Computed values

Q: What does DD-PBE0 on HSE06 geometries give for an In dopant on a Hf site (InHf) in ferroelectric orthorhombic hafnium dioxide (charge +1, spin 1, about C1 symmetry, nucleus: Hf with 7 O at 2.03 to 2.18 Å, 3.16 Å from the atom with the most spin) (remark: a lower, rearranged state exists; the electron may be partly the host's own; the isotropic part lacks core polarization)?
A: The isotropic ¹⁷⁷Hf hyperfine coupling a is -13.5 MHz and the axial ¹⁷⁷Hf hyperfine coupling b (A∥ = a + 2b) is 0.36 MHz.

Q: What does DD-r2SCAN give for a P–As defect pair (PSi–AsSi) in 4H-carborundum in P63mc (lowest-energy structure taken separately for each charge) (remark: the pair may not be bound; not checked against measurements)?
A: The relaxation volume (charge +2, Fermi level at the valence band top) is -0.5 Å³, the relaxation volume (charge +2, Fermi level at the conduction band bottom) is 0.5 Å³, the slope of the formation energy with tensile biaxial strain in the (001) plane (charge +2, Fermi level at the valence band top) is -52 meV/%, the slope of the formation energy with tensile strain under uniaxial stress along [100] (charge +2, Fermi level at the valence band top, minimum over orientations) is -22 meV/% and the slope of the formation energy with tensile strain under uniaxial stress along [100] (charge +2, Fermi level at the valence band top, maximum over orientations) is -19 meV/%.

Q: What does rev-vdW-DF2//r2SCAN+rVV10 give for the reaction Ba* + 2 F* + 2 pyridine(g) → Ba vacancy + BaF2(py)2(g) (py = pyridine) at a top Ba atom (originally bonded to 7 F) on BaF2 surface with (111) orientation (1.48 nm² surface cell) (remark: not checked against measurements)?
A: The overall reaction energy per atom removed is 4.16 eV.

Q: What does r²SCAN give for a Si atom (bonded to 2 O at 1.63 to 1.71 Å, 1 N at 1.76 Å and 1 Si at 2.56 Å; 1.4 Å from the defect's centre; 2.0 Å into the amorphous SiO2 from the electrode's outer plane) at an O vacancy (2.0 Å into the amorphous SiO2 from the electrode's outer plane) in a stack of amorphous SiO2 between TiN(001) electrodes with 1.7 more O per nm² (remark: one small model of the interface)?
A: The Bader charge of Si (ground state) is 2.34 e and the gain of electrons on the atom with a core hole (in the bands within about 1 eV of the Fermi level) is 0.06.

Task: estimate the r2SCAN + transition-state theory with a kT/h prefactor result for a Si dangling bond (backed by two Si and one O) near the interface of HfSiO4 on Si(001) (0.7 Å into the Si from interface 1, the upper (001) face of Si against HfSiO4, total charge 0, reaction: among the atoms of Si• + HCl, a step that breaks O-Hf and O-H and forms Si-H and Si-Cl) (remark: one path at one site in one model; a more direct path may be much lower; not checked against measurements).
Answer: log10 of the zero-point-corrected reverse rate per second (at 125 °C) -2.1 and log10 of the zero-point-corrected reverse rate per second (at 400 °C) 4.2

Q: What does DD-r2SCAN give for a Si-site vacancy (VSi) in ZrSiO4 (zirconium orthosilicate) in I41/amd (μ_tot(q = -2) = 0 μB, μ_tot(q = -3) = 1 μB, q = -2 in a metastable atomic configuration) (remark: one charge is never the lowest (negative U); a lower electronic state was found; one vibration describes it poorly; the carrier moves to other atoms on the way, and a lower barrier may exist; such barriers missed their lab check, and real ones can be far lower)?
A: The classical capture barrier from the configuration-coordinate curves (electron capture at charge -2) is 0.01 eV and the Marcus capture barrier (electron capture at charge -2) is 0.12 eV.

Task: estimate the TASK on r2SCAN geometries result for SiGe (space group F-43m) doped with 7.3×10²⁰ cm⁻³ Zn occupying 3.12% of the Si sublattice (periodically doped ordered alloy, neutral impurities, r2SCAN cell parameters from before doping, excluding SOC) (remark: not checked against measurements).
Answer: dopant scattering potential for holes (rms matrix element times cell volume, between states 0.57 Å⁻¹ apart and 0.34 eV from the band edge) 170 eV Å³

Q: What does r²SCAN give for Cd migration by the interstitial mechanism in TaN in P-62m (remark: not checked against measurements)?
A: The migration barrier (along [001]) is 2.64 eV, the migration barrier (in all three dimensions) is 2.88 eV, the energy of the true interstitial above the lowest form, where it takes a host atom's site is 0.14 eV and the migration barrier as a true interstitial, never resting on a host atom's site is 2.50 eV.

Task: estimate the r2SCAN on HSE06 geometries result for a C–C defect pair (CO–CO) in sapphire (aluminium oxide) (charge -1, spin 1/2, about C1 symmetry, nucleus: C with 1 C at 1.59 Å and 4 Al at 1.92 to 2.13 Å, part of the defect, 1.59 Å from the atom with the most spin) (remark: in a test radical the isotropic part was over 25% off the all-electron value).
Answer: isotropic ¹³C hyperfine coupling a 13.7 MHz and axial ¹³C hyperfine coupling b (A∥ = a + 2b) 18.8 MHz

Q: What does r2SCAN+rVV10 on rev-vdW-DF2 geometries give for an ordered monolayer of the carboxylic acid C19H38O2 (R-COOH → RCOO* + H*, R = octadecyl, H* on a surface anion) on uncoated wurtzite-phase ZnO (10-10) (areal density 3.98 nm⁻², 2-molecule supercell) (remark: this kind of calculation missed its lab check; such changes were mostly too negative)?
A: The change in work function on coating (the step in the vacuum level, with no band bending) is -0.59 eV.

Q: What does r²SCAN give for an O atom (bonded to 1 In, 1 Ga and 1 Zn; 3.10 Å from the defect) at an O vacancy (charge +2; the missing O was bonded to 1 In, 1 Ga and 1 Zn; nearest metals In at 2.1 Å, Zn at 2.3 Å, Ga at 2.6 Å, Ga at 3.7 Å and Ga at 3.9 Å) in a-InGaZnO (In:Ga:Zn = 1:2:1) (remark: such values missed their lab check; a learned potential made the glass)?
A: The quadrupole coupling C_Q of ¹⁷O is 5.06 MHz and the field-gradient asymmetry η is 0.76.

Q: What does r2SCAN+rVV10 give for the reaction O-H* + AlMe3 → O-AlMe2* + CH4 (first ligand exchange) on germanium (100)-(2×1) surface passivated with one OH and one H per dimer, OH groups in a line on one side of the dimer row (1.28 nm² surface cell)?
A: The H-C distance at the transition state (a bond that the reaction forms) is 1.50 Å, the Al-O distance at the transition state (a bond that the reaction forms) is 1.85 Å, the O-H distance at the transition state (a bond that the reaction breaks) is 1.17 Å, the Al-C distance at the transition state (a bond that the reaction breaks) is 2.12 Å and the lower bound on the transition state's imaginary frequency is 1152 cm-1.

Task: estimate the r²SCAN result for a Zn atom (bonded to 4 O; 3.93 Å from the defect) at an O vacancy holding one H (charge +1; as H on metal; the missing O was bonded to 1 Ga and 2 Zn; nearest metals Zn at 1.8 Å, Ga at 1.8 Å, Ga at 2.8 Å, Zn at 2.9 Å and Zn at 3.4 Å) in a-InGaZnO (In:Ga:Zn = 1:3:6) (remark: not checked against measurements; a learned potential made the glass; without the cell's charged background, about 0.2 eV higher per unit of positive charge; with the core hole its sign may differ).
Answer: initial-state Zn 1s binding-energy shift (relative to its element's mean in the defect-free film) 0.28 eV and initial-state Zn 1s binding-energy shift (relative to the same atom without the defect) 0.06 eV

Task: estimate the GGA-PBEsol result for H at the Ir/TaN coincidence phase boundary, (111) plane of Ir against the N-terminated (0001) plane of WC-type TaN (interfacial solute density of one atom per 1.02 nm², 16:13 surface cells in coincidence at 13.9°, TaN side strained by 2.7% and 2.7%) (remark: the same calculation in r2SCAN missed its lab check; an idealized interface, with no sites tried inside the TaN; the fracture surfaces are metastable).
Answer: Rice-Wang change in the work of separation per solute atom (negative if embrittling) (solute on the Ir fracture surface) -0.29 eV

Task: estimate the HSE result for wurtzite Al0.67Sc0.33N with Ca on 8.33% of the cation sites and Ti on 8.33% of the cation sites (stress-free, one quasi-random Al24Sc16Ti4Ca4N48 cell, single domain) (remark: the same calculation in r2SCAN+rVV10 missed its lab check; uncertain, as one strain is very soft).
Answer: piezoelectric constant d31 -13.5 pm/V and piezoelectric constant d15 -1.9 pm/V

Task: estimate the RPBE result for H diffusion along the Σ7 (0001) twist grain boundary in hcp Ru (remark: the same calculation in r2SCAN missed its lab check).
Answer: segregation energy from its most stable site in bulk Ru (negative if bound) -0.19 eV

Task: estimate the r2SCAN+rVV10 result for the reaction In(CH3)2* + H* → InCH3* + CH4(g) (elimination from an adsorbed fragment; the group's CH3 leaves with the other site's H) at two bonded surface atoms (In-H and N-In(CH3)2) on otherwise clean InN(10-10) (1.61 nm² cell) (remark: not checked against measurements; the initial surface has a lower form; the surface rearranged as it relaxed).
Answer: reaction energy (to the separated products) -0.05 eV and reaction energy (to the adsorbed products, before desorption) -0.32 eV

Task: estimate the r2SCAN+rVV10 result for the band of the Ge-H stretch of GeH2 bonded to C and Si (the lower in wavenumber of 2 such; one mode per cell) at the reacting site after the step GeH3CH3(g) → GeH2CH3* + H* (at the two atoms of one dimer (bare Si and bare Si)) on clean Si(001)-2×1 (2.4 nm² cell) (remark: the product may have lower forms).
Answer: mean length of the stretching bonds 1.537 Å and Cartesian force constant between the bond's two atoms (along the bond) 14.9 eV/Å²

Task: estimate the r2SCAN ΔSCF on r2SCAN+rVV10 geometries result for a C atom (bonded to N and 2 C; C-N 1.35 Å, C-C 1.40 to 1.41 Å) of intact adsorbed benzotriazole on anatase TiO2(001) hydroxylated to 4.7 terminal OH groups/nm² (0.78 nm⁻² coverage) (remark: not checked against measurements; the real surface's full reconstruction is left out).
Answer: core-level C 1s binding-energy shift (relative to C bonded to N and 2 C in gaseous benzotriazole, 1.36, 1.39 and 1.41 Å from its heavy neighbours) -0.07 eV, initial-state part of the C 1s shift (relative to C bonded to N and 2 C in gaseous benzotriazole, 1.36, 1.39 and 1.41 Å from its heavy neighbours) 1.05 eV and final-state (screening) part of the C 1s shift (relative to C bonded to N and 2 C in gaseous benzotriazole, 1.36, 1.39 and 1.41 Å from its heavy neighbours) -1.12 eV

Task: estimate the r2SCAN ΔSCF on HSE06 geometries result for an O atom (bonded to 3 Al at 1.74 to 2.00 Å; 5.4 Å into the amorphous Al2O3 from the interface) in a stack of Al2O3 on GaSb(001) with Ga termination (remark: atoms' shifts narrowly missed their lab check; one small model of the interface).
Answer: core-level O 1s binding-energy shift (relative to the mean line inside the amorphous Al2O3) 0.02 eV

Task: estimate the LAK ΔSCF on r2SCAN geometries result for an O atom (neighbours Zn at 1.96 Å (which has 4 O), Zn at 1.97 Å (4 O), Zn at 2.02 Å (5 O), In at 2.14 Å (6 O)) in indium zinc oxide (amorphous, 1 In per 5 Zn) (no defects, quench #5) (remark: not checked against measurements; a learned potential made the glass).
Answer: core-level O 1s binding-energy shift (relative to its element's mean in the defect-free film) -0.14 eV

Q: What does LAK on r2SCAN geometries give for an In atom (bonded to 4 O; 3.25 Å from the defect) at an O vacancy holding one H (charge -1; as H on metal; the missing O was bonded to 3 In and 1 Ga; nearest metals In at 1.9 Å, Ga at 2.1 Å, In at 2.1 Å, In at 2.6 Å and In at 3.3 Å) in indium gallium oxide (amorphous, 2 In per 1 Ga) (remark: such values missed their lab check, which had only other elements; a learned potential made the glass; the structure isn't a minimum in HSE06; it may ionize in a larger cell; metals trap two of the electrons, and in HSE06 such forms are almost never as stable as charge +1)?
A: The quadrupole coupling C_Q of ¹¹⁵In is 109 MHz.

Q: What does GGA-PBEsol give for a single Zr adatom on Pd(111)?
A: The distance to the nearest Pd atom (at the easiest hop's saddle) is 2.33 Å, the height above the clean surface's outermost atom (at the easiest hop's saddle) is 1.68 Å, the Bader charge (at the easiest hop's saddle) is 1.40 e and the magnitude of its Hirshfeld spin moment (at the easiest hop's saddle) is 0.00 μB.

Task: estimate the ωB97X-D3(BJ) result for gaseous NbF4(NHtBu)⁻ (doublet, anion of: (tert-butylamido)tetrafluoroniobium).
Answer: highest Hirshfeld spin population on one F atom 0.06 and Hirshfeld spin population on the tert-butylamido ligand 0.06